At the r2SCAN level, Co3Pt8 [C2/m] shows an average DOS within approximately ±0.4 eV of the Fermi level of 0.834 states/eV per atom, a spin polarization ratio near the Fermi energy of -33.10 % and a largest atomic spin magnetic moment of 2.215 Bohr magnetons. According to rev-vdW-DF2, monoclinic Zr4Ir4Si3Ge [Pm] has an average DOS within approximately ±0.4 eV of the Fermi level of 0.534 states/eV per atom. At the r2SCAN+rVV10 level, SrIrIn [Pnma] shows an average DOS within approximately ±0.4 eV of the Fermi level of 0.443 states/eV per atom. According to rVV10, monoclinic Hf2Zr2Se7Te [Cm] (-1% uniaxial strain along [001]) has an average DOS within approximately ±0.4 eV of the Fermi level of 0.178 states/eV per atom, an E(ε) − E(0) of 0.799 meV/atom and a uniaxial tensile stress (negative in compression) of -0.930 GPa. At the r2SCAN+rVV10 level, Ni6Pd2Sn3Sb [Pmm2] shows an average DOS within approximately ±0.4 eV of the Fermi level of 0.610 states/eV per atom. According to r2SCAN, Rb2MnFeC6N6 [Fm-3m] (+1% uniaxial strain along [111], other dimensions held) has an average DOS within approximately ±0.4 eV of the Fermi level of 0.258 states/eV per atom, a spin polarization ratio near the Fermi energy of -99.98 %, a largest atomic spin magnetic moment of 1.008 Bohr magnetons, an E(ε) − E(0) of 0.273 meV/atom and a uniaxial tensile stress (negative in compression) of 0.836 GPa. At the r2SCAN level, NbVPt14 [Imm2] shows an average DOS within approximately ±0.4 eV of the Fermi level of 1.137 states/eV per atom, a spin polarization ratio near the Fermi energy of 15.04 % and a largest atomic spin magnetic moment of 1.659 Bohr magnetons. According to rVV10, orthorhombic Nb2WReS8 [Amm2] has an average DOS within approximately ±0.4 eV of the Fermi level of 0.389 states/eV per atom and an energy difference ΔE with respect to the Pmm2 arrangement having 0% dissimilar-atom pairs of -57.75 meV/atom. According to AM05, monoclinic copper germanium sulfide [Cm] (Cm order) has an average DOS within approximately ±0.4 eV of the Fermi level of 0.364 states/eV per atom. At the r2SCAN+rVV10 level, monoclinic Zr3HfSe2Te6 [P2/m] (-1.2% biaxial strain in the (010) plane) shows an average DOS within approximately ±0.4 eV of the Fermi level of 0.214 states/eV per atom, an E(ε) − E(0) of 1.889 meV/atom and a mean biaxial stress (tension positive) of -0.795 GPa. At the r2SCAN level, tetragonal Ti2FePd9 [P4/mmm] (+3% shear strain between [001] and [100]) shows an average DOS within approximately ±0.4 eV of the Fermi level of 0.477 states/eV per atom, a spin polarization ratio near the Fermi energy of -18.88 % and a largest atomic spin magnetic moment of 3.565 Bohr magnetons. At the WC level, tetragonal Fe2Ni9Pb [P4/mmm] shows an average DOS within approximately ±0.4 eV of the Fermi level of 0.832 states/eV per atom, a spin polarization ratio near the Fermi energy of -42.60 % and a largest atomic spin magnetic moment of 2.887 Bohr magnetons. At the r2SCAN level, trigonal Sc3UCo6Ge2 [P3m1] (+2% biaxial strain in the (0001) plane) shows an average DOS within approximately ±0.4 eV of the Fermi level of 0.917 states/eV per atom, an E(ε) − E(0) of 9.304 meV/atom and a mean biaxial stress (tension positive) of 5.063 GPa. According to r2SCAN, monoclinic SrPdIn3Ga [Cm] (-1% uniaxial strain along [010]) has an average DOS within approximately ±0.4 eV of the Fermi level of 0.366 states/eV per atom. According to LDA, orthorhombic Co4SiGe [Pmn2_1] has an average DOS within approximately ±0.4 eV of the Fermi level of 1.153 states/eV per atom, a spin polarization ratio near the Fermi energy of -9.01 % and a largest atomic spin magnetic moment of 0.327 Bohr magnetons. At the WC level, orthorhombic Co4SnGe [Pmc2_1] shows an average DOS within approximately ±0.4 eV of the Fermi level of 1.173 states/eV per atom, a spin polarization ratio near the Fermi energy of -33.39 % and a largest atomic spin magnetic moment of 0.798 Bohr magnetons.